Simulation summary

Compound  Case  Method  Remark  Smallest-magnitude principal value of the ¹⁷O hyperfine tensor [MHz]  Oxygen-17 hyperfine interaction tensor eigenvalue with the middle absolute value [MHz]  ¹⁷O principal hyperfine coupling constant (largest in magnitude) [MHz]  A_iso^core(¹⁷O) [MHz]
monoclinic HfO₂  point defect Niᵢ, charge +3, spin 1/2, about C1 symmetry, nucleus: O with 1 Ni at 1.83 Å and 3 Hf at 2.18 to 2.22 Å, 1.83 Å from the atom with the most spin, the higher in isotropic coupling's size of 2 such  HSE06 hybrid DFT  -  1.80  -6.85  -8.39  -3.65
alpha-quartz SiO₂  point defect Nᵢ, charge -2, spin 1/2, about C1 symmetry, nucleus: O with 2 Si at 1.58 to 1.74 Å, 2.57 Å from the atom with the most spin  HSE06 hybrid DFT  this charge is never the stable one  -0.53  3.43  3.53  0.70